Computed values

[PBEsol] Rb2VF2Cl4 (space group C2/m, monoclinic): total magnetic moment per atom = 0.1 μ_B/atom
[HSE06] Ir2CoPt (space group R3m, rhombohedral), (11-20) surface plane, film 8.1 angstroms in thickness: total magnetic moment per atom = 0.8 μ_B/atom
[HSE12] CsCaMnCl6 (space group C2, monoclinic), (100) surface plane, film 10.4 angstroms in thickness: total magnetic moment per atom = 0.4 μ_B/atom
[HSE06] Co2ZnAl3 (space group P4/mmm, tetragonal), (110) surface plane, film 8.1 angstroms in thickness: total magnetic moment per atom = 0.4 μ_B/atom
[HSE06] CuAl2-type FeGe2, (100) surface plane, film 11.6 angstroms in thickness: total magnetic moment per atom = 0.7 μ_B/atom
[PBEsol] Sr2YCu3O6, (101) slab, slab thickness of about 11 Å, indexed in the ordered cell, Cu atoms nearest the surface replaced with Au: total magnetic moment per atom = 0.0 μ_B/atom
[PBEsol] Ti6V2FePt3N3 (space group C2/m) (remark: doubtful: it relaxed to a cell whose proportions differ from the given one's by over 8%): total magnetic moment per atom = 0.1 μ_B/atom
[PBEsol] TiMnSb (space group Pnma), (001) surface, 11.7 Å film: total magnetic moment per atom = 0.8 μ_B/atom